{"formula": "Ni3Ta", "case": "(0001) slab, ~13 Å thick", "xc": "BEEF-vdW", "work function [eV]": 5.1}
{"formula": "S8Sn2TiZr", "sg": "P2/m, No. 10", "case": "Te incorporated on the S sublattice (next to 2 Sn and 1 Zr), 1 out of 16", "xc": "rVV10", "density of states within about 0.4 eV of the Fermi level [states/eV per atom]": 0.284}
{"formula": "Hf2NZr", "sg": "Cmmm, No. 65", "case": "(100) surface plane, t_film = 9.6 Å", "xc": "r2SCAN+SOC", "density of states within about 0.2 eV of the Fermi level [states/eV per atom]": 0.659}
{"formula": "HfS8Zr3", "sg": "R-3m, No. 166", "case": "2D sheet, 3-layer", "xc": "TASK", "electron affinity [eV]": 5.0}
{"formula": "GdSi", "sg": "Pnma", "xc": "PBEsol+U", "density of states within about 0.2 eV of the Fermi level [states/eV per atom]": 0.608, "spin polarisation near the Fermi level [%]": -18.59, "largest spin moment on one atom [μB]": 6.969}
{"formula": "Cu2MnSiSe4", "sg": "I-42m", "case": "B substituting for Si, 1 in 4", "xc": "r2SCAN+rVV10", "substitution energy [eV]": 1.1}
{"formula": "MgTiPd", "sg": "P4/nmm", "case": "Nb substituting for Ti, 1 in 8", "xc": "GGA-PBEsol", "substitution energy [eV]": 0.4}
{"formula": "CsCuF3", "sg": "I4/mcm, No. 140", "case": "neutral F monovacancy (6-fold site), supercell size: 30 atoms, reference: pure elements", "xc": "r2SCAN+SOC", "remark": "doubtful: it includes the strain energy of another functional's geometry", "formation energy [eV]": 3.3}